Computed values

monoclinic PbZrGeO5 (C2/c) by r2SCAN -> electrons per atom (filled shells, Ge 4s) 0.5, band centre from the valence band top (filled shells, Ge 4s) -7.33 eV, electrons per atom (filled shells, Ge 4p) 1.0, band centre from the valence band top (filled shells, Ge 4p) -4.43 eV, electrons per atom (filled shells, O 2p) 5.0, band centre from the valence band top (filled shells, O 2p) -2.62 eV
triclinic Ag2PbCuF8 (P-1) by r2SCAN -> energy above hull 48 meV/atom, cohesive energy 3.35 eV/atom, density 6.02 g/cm³, formation energy with spin-orbit coupling -1.698 eV/atom
monoclinic LaMnAl11 (C2/m) by r2SCAN -> elastic constant (C11) 149 GPa, elastic constant (C12) 47.2 GPa, elastic constant (C13) 57.2 GPa, elastic constant (C22) 159 GPa, elastic constant (C23) 59.5 GPa, elastic constant (C33) 113 GPa
tetragonal Sr2Ag4Sn3Bi (P-4m2) by r2SCAN -> unscreened plasma energy of free electrons 4.17 eV, least unscreened plasma energy over polarisations 3.72 eV, lowest plasmon 11.28 eV, plasmonic quality −ε1/ε2 at 633 nm 0.56, sunlight absorbed by an opaque piece 37 %, daylight through a 10 nm film 49 %
hexagonal Gd3Ag3GeSi2 (P-62m) by HSE06 -> calculated band gap 0.00 eV
Na4Sr2GeP4 (Cc) by r²SCAN+rVV10 -> electron density of states mass 0.29 m_e, effective density of conduction states at 300 K 4e+18 per cm³, distance to the next conduction band 0.88 eV, hole mass 0.91 m_e, hole density of states mass 1.0 m_e, effective density of valence states at 300 K 2.7e+19 per cm³
rhombohedral Mg2Pd3P (R-3m) by r2SCAN -> volume 15.8 Å³ per atom
tetragonal SrCrFeP2 (I-4m2) by r2SCAN -> spin polarisation at Fermi level 100 %
Rb2AgF5 (P4/mmm) by r2SCAN -> electron mass (along c) 0.25 m_e
monoclinic Ba4BiAsCl2 (P2/m) by r²SCAN shifted to the HSE06 gap with spin–orbit coupling -> refractive index at 589 nm (along b) 2.58, refractive index at 589 nm (along c) 2.80, refractive index at 589 nm (perpendicular to the bc plane) 2.97
Co8Pd (I4/mmm) by r2SCAN -> interband ε2 (3 eV) 15, interband ε2 (5 eV) 4.7
monoclinic TlHfH2Cl8 (C2/m) by r²SCAN+rVV10 -> states at the Fermi level per eV per atom of its element (Tl 6s) 0.69, states at the Fermi level per eV per atom of its element (Tl 6p) 0.009, states at the Fermi level per eV per atom of its element (Hf 5d) 0.10, states at the Fermi level per eV per atom of its element (H 1s) 0.00, states at the Fermi level per eV per atom of its element (Cl 3p) 0.096
cubic ZrTiCoIr (F-43m) by r2SCAN -> colour CIELAB (L*) 74, colour CIELAB (a*) -2, colour CIELAB (b*) -2, colour CIELAB (C*) 3
trigonal HfNb3V8 (P3m1) by r2SCAN -> formation energy -0.04 eV per atom
CsCrP2Se6S (C2) by r²SCAN+rVV10 -> electron mass (at 7° from the normal to the bc plane) 0.81 m_e, electron mass (along b) 1.5 m_e, electron mass (at 7° from c) 3.5 m_e
hexagonal Hf5Sn4 (P63/mcm), recoil-free γ-ray resonance absorption by tin-119 by r2SCAN -> mean isomer shift against CaSnO3 or SnO2 1.69 mm/s